Compound; System; Theory; Remark; Bond length O-C [Å]; Bond length O-Si (to the surface) [Å]; Height above the adsorbate-free surface's top heavy atom [Å]
amorphous SiO2 bearing 4.1 fluorine atoms per square nanometer; "O atom (in C2H4O; bonded to C, and to Si of the surface) of reacted MeCHO (inserted into a surface Si-O bond), coverage = 0.69/nm2"; r2SCAN+rVV10; "one small patch, and a learned potential made the glass; the surface is metastable, as it has a lower form; other products may be lower"; 1.41; 1.62; -2.1